1. rhombohedral CsLaTe2 (No. 160), ε_[11-20] = +2.4%, uniaxial: MACE-MPA-0+D3(BJ) (machine-learned potential) V/N 43 Å³ per atom
2. ullmannite-type IrSbS: DFT-r2SCAN length of lattice vector a 6.073 Å, crystal density 10.26 g/cm^3, mean nearest-neighbour distance 2.484 Å [observed: a = 6.036 Å (pyrite type, 298 K, ordered), density = 10.5 g/cm³ (tolovkite, calculated from X-ray cell)]
3. orthorhombic MoTi3CN (No. 38): DFT-HSE06 (remark: without LO-TO splitting) top zone-centre optical mode 752 cm⁻¹
4. monoclinic Mg2CdHgSe4 (No. 6): SevenNet-0 (machine-learned potential) E_f -0.7 eV/atom